Computed values

- polar orthorhombic (Pca21) Hf0.5Zr0.5O2, (001) film at -3% biaxial strain, one quasi-random Hf16Zr16O64 cell, uniform polarization reversal with oxygen crossing the cation planes, through Pbcm: r²SCAN (remark: the same calculation in r2SCAN+rVV10 missed its lab check; real films switch at far lower fields) ideal coercive field from the steepest point of the switching energy profile, forward 19.1 MV/cm, E_c,int from the path's maximum slope, backward direction 19.1 MV/cm
- zinc-blende ZnSe (F-43m), Na on Zn's site: r²SCAN with HSE06 band edges (remark: a further charge may be stable; this method missed its lab check) highest thermodynamically stable charge state 0.00 e, lowest stable charge state q -1 e
- adsorbate-free Si(100) with buckled Si-Si dimers in a p(2×2) arrangement, N atom (in C3H8N; bonded to 2 C, and to Si of the surface) of the adsorbed product of the step Hf(NEtMe)4 → Hf(NEtMe)3* + NEtMe*, coverage 0.85 per nm²: HSE06 ΔSCF on r²SCAN+rVV10 geometries (remark: its lab check passed, but had no case like this; the product may have lower forms) N 1s core-level binding energy (CLBE, from the surface's pre-adsorption vacuum level, aligned to one measured peak) 402.98 eV
- the reaction SiCl4* → SiCl3* + Cl* on Si-terminated Mo5Si3(110): RPBE//rev-vdW-DF2 (remark: not checked against measurements) reaction energy at infinite separation of the adsorbed species -0.87 eV
- full-Heusler SnHfNi2: PBEsol + Boltzmann transport with electron-phonon scattering (remark: the same calculation in r2SCAN missed its lab check on Hall coefficients for a constant mean free path) weak-field ordinary Hall coefficient at 295 K 3.25 ×10⁻¹⁰ m³/C, lattice-scattering-limited Hall mobility at 295 K 8.5 cm² V⁻¹ s⁻¹
- gaseous ZrS2, name: zirconium disulfide: B2GP-PLYP-D3(BJ)//ωB97X-D3(BJ) (remark: not checked against measurements) adiabatic ionization energy (AIE) 8.08 eV, vertical electron affinity (VEA) 1.97 eV, EA_adiab 2.09 eV, VDE (anion) 2.14 eV
- Ti5Si3 (P63/mcm), 0.2 at.% excess Si: PBEsol + dilute-defect thermodynamics (remark: the same calculation in r2SCAN missed its lab check on diffusion in compounds; a lower path may exist) effective activation energy for diffusion along c via the Si antisite-vacancy pair at 300 °C (formation + migration) 4.63 eV
- amorphous indium gallium zinc oxide with an atomic ratio of In:Ga:Zn = 1:1:2, O atom (bonded to 1 In, 1 Ga and 2 Zn at 1.86 to 2.13 Å), defect-free, quenched sample 4: HSE06 on r²SCAN geometries (remark: such values missed their lab check; a learned potential made the glass) nuclear quadrupole coupling constant C_Q of ¹⁷O 3.81 MHz
- monoclinic ZrO2 (P21/c), C on O's site next to C on O's site, charge +2, on the O site with 3 Zr at 2.05 to 2.16 Å, atom: Zr with 5 O at 2.04 to 2.14 Å and 2 C at 2.36 to 2.38 Å, 2.4 Å from the defect: HSE06 ΔSCF on r²SCAN geometries (remark: such values missed their lab check, which had only other elements) ΔBE(Zr 3d) vs. defect-free bulk 0.40 eV
- rearranged, initially bare β-Ga2O3(010) with 2.9 O/nm² each replaced by 2 Cl, 1.37 nm² cell: r²SCAN+rVV10 (remark: a rebuilt layer, which a real surface needn't reach) highest occupied state of the slab's upper half relative to the vacuum level -7.40 eV, LUMO level of the upper half of the slab relative to vacuum -4.12 eV
- MoZrP (P-62m): r²SCAN cell parameter a 6.937 Å, unit-cell parameter c 3.447 Å
- (110) surface of tantalum carrying 3.3 Cl per nm² on the terrace, etch step *TaCl + *Cl → TaCl2(g) (the Ta is an adatom, and takes Cl from the terrace), 1.23 nm² cell: r²SCAN+rVV10 (remark: not checked against measurements; the open-shell product is less sure) ΔE_rxn (to separated products) 5.54 eV, E_des of the gaseous product 5.66 eV
- bare amorphous InGaZnO4, surface Zn atom (bonded to 3 O, and to O of the adsorbate; 1.8 Å below the adsorbate-free surface's top heavy atom) beside intact adsorbed Mo(CO)6, coverage 0.86 per nm²: HSE06 ΔSCF on r²SCAN+rVV10 geometries (remark: its lab check passed, but had no case like this; one small patch, and a learned potential made the glass; its calibration, in a metal, may not carry over) Zn 2p3/2 core-level binding energy (CLBE, from the surface's pre-adsorption vacuum level, aligned to one measured peak) 1027.93 eV
- cubic Sc2O3, hydrogen interstitial, in its lowest form at each charge: DD-r²SCAN (remark: not checked against measurements) lowest of the three principal elastic dipole components, charge -1, Fermi level pinned to the VBM (positive = lattice dilation) 2.5 eV, middle principal elastic dipole moment at charge -1, Fermi level at VBM (sign convention: positive expands the crystal) 5.2 eV, largest principal value of the elastic dipole tensor in charge state -1 with the Fermi level at the VBM (positive for lattice expansion) 5.2 eV
- L12 Ag3Mg: GGA-PBEsol (remark: not checked against measurements) ρλ at constant λ 8.57 ×10⁻¹⁶ Ω m²
- amorphous Si3N4 with 4.3 NH2 and 4.3 NH per nm², tetrakis(dimethylamido)hafnium adsorbed on a full inhibitor layer of pivalic acid (bound by tBuCOOH + NH2* → C5H9O2* + NH3; 3.4 per nm²), less one molecule per cell,, 1.16 nm² cell, gas at 10 Pa: transition-state theory on rev-vdW-DF2//r²SCAN+rVV10 (remark: not checked against measurements; one patch of a glass that a learned potential made; the slab has a lower form; with estimated vibrations) log10 of the equilibrium fractional coverage of the molecular (non-dissociated) precursor state at 250 °C, ignoring its reactions -9.2
- amorphous TiO2 surface bearing 4.1 OH groups per nm², reaction O-H* + Ru(EtCp)2 → O-Ru(EtCp)* + EtCpH (Ru(EtCp)2 = bis(ethylcyclopentadienyl)ruthenium) at a full inhibitor layer of butylphosphonic acid (bound by BuPO3H2 + OH* → PC4H10O3* + H2O; 3.4 per nm²), 1.46 nm² cell, gas at 10 Pa: transition-state theory on optB88-vdW//r²SCAN+rVV10 (remark: not checked against measurements; from a constrained structure, not a true saddle; its electronic state is in doubt; one patch of a glass that a learned potential made; with estimated vibrations) decadic logarithm of the rate coefficient in s⁻¹ for reaction out of the adsorbed state at 250 °C -75.1
- Cu(111) (clean surface), surface Cu atom (bonded to 9 Cu, and to O of the adsorbate; 0.1 Å above the adsorbate-free surface's top heavy atom) beside intact adsorbed tBuCOOH, coverage 1.14 per nm²: r²SCAN+rVV10 minimum Cu–Cu bond length 2.52 Å, longest Cu–Cu bond length 2.56 Å, Cu(surface)-O(adsorbate) bond distance 2.07 Å
- the aqueous reaction HF + Sn(OH)3(OSn(OH)3) → SnF(OH)3 + Sn(OH)4, undissociated molecules at 1 mol/L in pure water, no explicit solvent: ωB97M-V/SMD//B3LYP-D4 (remark: checked against only a few measurements; the continuum hydrates HF too weakly) Gibbs free energy of reaction at 25 °C -36.4 kJ/mol, ΔE_rxn (electronic) -13.9 kJ/mol
- gas-phase reaction La(OEt)3 + H2O → La(OH)(OEt)2 + EtOH: ωB97M(2)//PBE0-D3(BJ) (remark: not checked against measurements) 298 K reaction enthalpy 7.0 kJ/mol
- magnesium-doped Hf0.5Zr0.5O2 in the polar Pca2_1 phase, Mg on 3.12% of cation sites with compensating V_O on 1.56% of O sites, (111) film at -2% biaxial strain, one quasi-random Zr16Hf15MgO63 cell, uniform polarization reversal with oxygen crossing the cation planes, through Pbcm: r²SCAN (remark: not checked against measurements) switching barrier E_b 142.5 meV per formula unit, energy difference between the reversed and initial states at fixed dopant positions 1.9 meV per formula unit, spontaneous polarisation along c, taken as half the switched charge 66.1 μC/cm²
- gas-phase ion-pair formation e⁻ + Hthd → (CH3)3CC(OH)CHCO⁻ (rearranged) + tBu⁺ + e⁻, parent molecule: 2,2,6,6-tetramethyl-3,5-heptanedione (enol): B2GP-PLYP-D3(BJ)//ωB97X-D3(BJ) (remark: not checked against measurements) thermochemical threshold at 0 K 7.39 eV
- one K atom on an ideal, vacancy-free InSe ML membrane (freestanding): RPBE on r²SCAN+rVV10 geometries (remark: not checked against measurements) trans-sheet penetration energy barrier measured from the as-landed position 2.92 eV
- tetragonal (P42/nmc) Hf0.5Zr0.5O2 with Gd on 6.25% of the cation sites, Ga on 6.25% of the cation sites and compensating vacancies on 3.12% of the O sites, stress-free, one quasi-random Hf14Zr14Gd2Ga2O62 cell: r²SCAN+rVV10 (remark: not checked against measurements) mean high-frequency relative permittivity 4.82
- organosilicate glass (SiCOH) with CH2 as a quarter of its bridges (modelled as Si32C16O48H32), reaction Si-O + H2O → Si-OH + H-O of one molecule with one Si-O bond, at one 1.62 Å bond picked for a low product, with the attacked Si bonded to 4 O, and the leaving O to 2 Si at an angle of 162° to the bond: rev-vdW-DF2 on r²SCAN+rVV10 geometries (remark: barely checked against measurements; the glass is a bond-switching model; probably about 0.2 eV too low, to judge by coupled cluster on molecules) transition-state energy relative to the gas-phase molecule and pristine glass 0.82 eV, barrier height from the molecule's lowest-energy configuration adjacent to the bond 1.12 eV
- one Pt atom on free-standing monolayer 1H-WSe2 with a vacancy of one W and all its six Se neighbours, where it lands, in a periodic sheet of 74 atoms: r²SCAN+rVV10 top filled electronic level, measured from the vacuum level on the side where the atom sits -5.30 eV, ε_LUMO relative to E_vac on the atom's side -4.87 eV
- gas-phase reaction CH3CCN(CH3)CH3 → CH3CCNCH3 + CH3: PBE0-D3(BJ) ΔH_r(T = 298 K) 258.6 kJ/mol, molar reaction entropy at 298 K, 1 bar 176 J/(mol K)
- Al (Fm-3m), free-standing 5.07 nm thick (111) film, 22 atomic layers, 300 K, current along [10-1], by projection on atomic spheres: r²SCAN G_layer/G_total (ballistic, layer 1 from the top) 5.4 %, G_layer/G_total (ballistic, layer 2 from the top) 4.8 %, G_layer/G_total (ballistic, layer 3 from the top) 4.6 %, G_layer/G_total (ballistic, layer 4 from the top) 4.4 %, G_layer/G_total (ballistic, layer 5 from the top) 4.4 %, G_layer/G_total (ballistic, layer 6 from the top) 4.4 %
- SiO2/Si(111), O atom (bonded to 1 H at 0.97 Å and 2 Si at 1.75 to 1.86 Å; bonded to the added H; 1.0 Å into the amorphous SiO2 from the interface) at interstitial H (charge +1; 1.2 Å into the amorphous SiO2 from the interface) in a stack: r²SCAN ΔSCF on HSE06 geometries (remark: atoms' shifts narrowly missed their lab check; one small model of the interface; a lower structure may be missing) defect-induced shift in the O 1s binding energy of the same atom 3.42 eV
- reaction Mo(CH2CHCH2)4(g) + NH3(g) → Mo(s) + 11/3 CH3CHCH2(g) + HCN(g): optB88-vdW//rev-vdW-DF2 (remark: this method missed its lab check, putting depositions too far uphill) reaction energy from total electronic energies 0.13 eV, Gibbs free energy change at 200 °C for gaseous reactants and products each at 1 bar -2.75 eV, Gibbs free energy change at 300 °C for gaseous reactants and products each at 1 bar -3.31 eV, Gibbs free energy change at 400 °C for gaseous reactants and products each at 1 bar -3.85 eV
- gaseous Ag(MeCp), name: (methylcyclopentadienyl)silver: ωB97X-D3(BJ) Hirshfeld atomic charge of Ag 0.37 e, Hirshfeld (stockholder) charge of the MeCp moiety -0.37 e
- wurtzite GaN (P63mc), oxygen interstitial, net spin 1 μB at charge -1 and 0 μB at charge -2, in a metastable form at charge -1: DD-r²SCAN + one-dimensional multiphonon theory with HSE06 coupling (remark: one charge is never the lowest (negative U); the carrier changes its orbital on the way; from an extrapolated curve; other routes probably dominate; depends on where the coupling is taken; such values missed their lab check badly, and real capture can be far faster) σ_p (direct multiphonon, 300 K, q = -2) 1.8e-20 cm²